compound  system  functional  shortest bond from adsorbate N to surface Mo [Å]
NH2 on a (2×1)-O overlayer at threefold hollows on Mo(110), θ_O = 1/2 ML  molecularly adsorbed at 0.89 per nm²  rev-vdW-DF2  2.17